Within r2SCAN+rVV10, polar orthorhombic (Pca21) HfO2 with Nd on 6.25% of the cation sites and compensating vacancies on 1.56% of the O sites ((001) film at 0% biaxial strain, one quasi-random Hf30Nd2O63 cell) is found to have an effective coordination number around Nd of 6.5, an average bond length of Nd of 2.344 Å, an effective coordination number around Hf of 6.6, an average bond length of Hf of 2.129 Å, an effective coordination number around O of 3.3 and an average bond length of O of 2.134 Å.